Pd3CoV3TiSi4 (Pm) by SevenNet-l3i5 (machine-learned potential) → compression modulus 182 GPa